First-principles data

Rh(CH2CHCH2)(CO)2 adsorbed on the Al(CH3)-precovered (4.0 nm⁻²), Al/Rh-terminated RhAl(110) surface, 1.01 nm² cell / rev-vdW-DF2 (remark: an adsorbed state may be short-lived) / net Bader charge on the adsorbate -0.82 e / work function change on adsorption -0.22 eV / highest harmonic wavenumber of the adsorbate 3143 cm-1
HfZrO4 (P21), interstitial Li, an ordered alloy / r2SCAN with HSE06 band edges + a polaron self-interaction correction (remark: the carriers may be the host's own; a lower state may be missing) / zero phonon line (hole capture at charge 0) 4.85 eV / relaxation energy (hole capture at charge 0) 0.90 eV / mean phonon energy (hole capture at charge 0) 68 meV / lower bound on the Huang Rhys factor (hole capture at charge 0) 13.2 / classical barrier to nonradiative capture (hole capture at charge 0) 4.36 eV / emission width at 300 K (hole capture at charge 0) 0.62 eV